DFT results

DFT-PBEsol predicts that SnSi2Ge3 (space group I-4m2) has a calculated energy of the lowest unoccupied state relative to the highest occupied state of 0.159 eV.

DFT-PBE gives the $\mathrm{In_{Ge}}$ defect (next to 2 Ge and 2 Si) in Ge$_5$Si (space group Cm) ((001)-oriented, in-plane biaxial strain of +1%, 1 of 25 sites doped) a calculated energy of the lowest unoccupied state relative to the highest occupied state of 0.000 eV.

PW91 gives Se substituting for Sb in zinc-blende GaSb (space group F-43m) (1 in 16) a calculated energy of the lowest unoccupied state relative to the highest occupied state of 0.000 eV.

PBE+D3(BJ) gives the $\mathrm{Sn_{Mo}}$ defect (next to 3 S and 3 Se) in Mo$_2$SSe$_3$ (space group P$\bar{3}$m1) (1 out of 12) a calculated energy of the lowest unoccupied state relative to the highest occupied state of 0.000 eV.

DFT-PBEsol gives the $\mathrm{Bi_{Si}}$ defect (site 2 of 4) in elemental silicon (space group C2/m) (1 out of 32) (remark: doubtful: it relaxed to a cell whose proportions differ from the given one's by over 8%) a calculated energy of the lowest unoccupied state relative to the highest occupied state of 0.000 eV.

PBE+D3(BJ) gives the $\mathrm{N_{O}}$ defect in cubic disilver oxide (1 out of 8) a calculated energy of the lowest unoccupied state relative to the highest occupied state of 0.000 eV.

rev-vdW-DF2 gives TiMoSeTe$_3$ (space group P3m1) a calculated energy of the lowest unoccupied state relative to the highest occupied state of 0.000 eV and a calculated largest energy gap near the Fermi level of 0.200 eV.

DFT-PBE predicts that Li substituting for Zn in Mg2CdZnTe4 (space group P3m1) (1 in 4) has a calculated energy of the lowest unoccupied state relative to the highest occupied state of 0.000 eV.

rSCAN predicts that SnSi$_2$ (space group P$\bar{3}$m1) has a calculated energy of the lowest unoccupied state relative to the highest occupied state of 0.154 eV.

TPSS predicts that the $\mathrm{S_{Te}}^{×}$ defect (site 1 of 3) in WMoSTe$_3$ (space group P3m1) (24-atom supercell, +2.4% in-plane biaxial strain, (0001)-oriented in the ordered crystal's frame) has a calculated energy of the lowest unoccupied state relative to the highest occupied state of 0.000 eV.

PBE0 gives a neutral vanadium antisite on the Li site in Li$_2$VAlO$_4$ (space group Pmmn) (32 atoms/cell) a calculated energy of the lowest unoccupied state relative to the highest occupied state of 1.786 eV, a M$_{tot}$ per cell of 10 μ_B and a maximum spin magnetic moment on a single atom of 1.770 μ_B.

DFT-PBEsol predicts that the $\mathrm{H_{i}}^{×}$ defect in zinc tin nitride (space group R3m) (28 atoms/cell) has a calculated energy of the lowest unoccupied state relative to the highest occupied state of 0.000 eV.

DFT (LDA) predicts that the $\mathrm{V_{In}}^{×}$ defect in β-indium(II) selenide (32-atom supercell at +1.5% (0001) epitaxial strain) has a calculated energy of the lowest unoccupied state relative to the highest occupied state of 0.000 eV.

DFT-HSE06 predicts that Mo2S2SeTe (space group P3m1) has a calculated energy of the lowest unoccupied state relative to the highest occupied state of 0.019 eV.

DFT-HSE06 gives the $\mathrm{P_{O}}$ defect in cuprite red copper oxide (1 out of 8) a calculated energy of the lowest unoccupied state relative to the highest occupied state of 0.000 eV and a maximum spin magnetic moment on a single atom of 0.093 μ_B.

DFT-PBE predicts that the $\mathrm{C_{N}}$ defect in AgSrN (space group P4$_2$/mmc) (1 out of 8) has a calculated energy of the lowest unoccupied state relative to the highest occupied state of 0.000 eV.

DFT-PBEsol gives Sb substituting for S (site 2 of 3) in Cd8S7Se (space group Cmmm) (1 in 14) a calculated energy of the lowest unoccupied state relative to the highest occupied state of 0.000 eV.

DFT-PBE predicts that the $\mathrm{Fe_{Mo}}$ defect in 2H-moly disulfide (space group P6$_3$/mmc) ((0001)-oriented, in-plane biaxial strain of +0.75%, 1 of 8 sites doped) has a calculated energy of the lowest unoccupied state relative to the highest occupied state of 0.062 eV.

DFT-PBEsol gives the $\mathrm{Ge_{In}}$ defect (site 5 of 5) in In$_5$Ga$_2$N$_7$ (space group R3m) (20% Ge doping) a calculated energy of the lowest unoccupied state relative to the highest occupied state of 0.000 eV.

DFT (LDA) gives the $\mathrm{As_{S}}$ defect (next to 1 Cd and 3 Zn) in CdZn$_2$S$_3$ (space group P3m1) (16.7% As doping) a calculated energy of the lowest unoccupied state relative to the highest occupied state of 0.000 eV.

DFT-HSE06 predicts that a neutral O vacancy (next to 4 Li and 1 Ti) in Li8TiO6 (space group P63cm) (30-atom cell) has a calculated energy of the lowest unoccupied state relative to the highest occupied state of 2.526 eV.

DFT-PBEsol gives Sb substituting for Ge in GeSi7 (space group P-42m) (under -2.25% of biaxial strain in the (001) plane, 1 in 4) a calculated energy of the lowest unoccupied state relative to the highest occupied state of 0.000 eV.

DFT-PBEsol gives Ga5AlSb6 (space group P3m1) a calculated energy of the lowest unoccupied state relative to the highest occupied state of 0.128 eV.

DFT-PBEsol predicts that InGe$_{29}$Si$_6$ (space group P31m) has a calculated energy of the lowest unoccupied state relative to the highest occupied state of 0.000 eV.

DFT (LDA) predicts that the $\mathrm{V_{In}}^{×}$ defect (next to 4 As) in InAlAsSb (space group P3m1) (36 atoms/cell) (remark: doubtful: the moment doesn't fit the electron count, so bands are partly filled on this k-mesh) has a calculated energy of the lowest unoccupied state relative to the highest occupied state of 0.000 eV.

DFT-PBE predicts that the $\mathrm{Sb_{Sn}}$ defect (next to 3 S and 3 Se) in Sn$_4$S$_5$Se$_3$ (space group R3m) (12.5% Sb doping) has a calculated energy of the lowest unoccupied state relative to the highest occupied state of 0.000 eV.

DFT-r2SCAN predicts that the $\mathrm{Si_{i}}^{×}$ defect in GeSi$_5$ (space group P$\bar{1}$) (24 atoms/cell) has a calculated energy of the lowest unoccupied state relative to the highest occupied state of 0.000 eV.

DFT-PBE gives InGa$_3$Sb$_4$ (space group R3m) a calculated energy of the lowest unoccupied state relative to the highest occupied state of 0.000 eV.

DFT-PBE predicts that In$_3$GaTe$_2$Se$_2$ (space group P3m1) has a calculated energy of the lowest unoccupied state relative to the highest occupied state of 0.079 eV.

DFT-PBE predicts that the $\mathrm{V_{Te}}^{×}$ defect (site 3 of 3) in WMoSeTe$_3$ (space group P3m1) (24 atoms/cell) has a calculated energy of the lowest unoccupied state relative to the highest occupied state of 0.263 eV.

HSE06@PBE predicts that a neutral Si vacancy in Zn2SiO4 (space group I-42d) (28-atom cell) has a calculated energy of the lowest unoccupied state relative to the highest occupied state of 1.987 eV, a M$_{tot}$ per cell of 4 μ_B and a maximum spin magnetic moment on a single atom of 0.479 μ_B.

DFT-HSE06 predicts that the $\mathrm{As_{B}}^{×}$ defect in B$_2$SbAs (space group P$\bar{4}$m2) (32 atoms/cell) has a calculated energy of the lowest unoccupied state relative to the highest occupied state of 0.325 eV.